DFT results

compound & system & functional & remark & activation barrier [eV] & reaction energy (to the adsorbed products) [eV] & reaction energy (to the separated products) [eV] & desorption energy of the gaseous product [eV] \\
\hline
bare Ru(0001) slab & reaction C4H10N* → C4H9N + H* at a full inhibitor layer of butylamine (bound by BuNH2 → C4H10N* + ½ H2; 2.5 per nm²), surface cell area 1.57 nm² & optB88-vdW//r²SCAN+rVV10 & r2SCAN+rVV10 missed its lab check on layers' densities and losses & 0.84 & 0.08 & 1.64 & 1.56 \\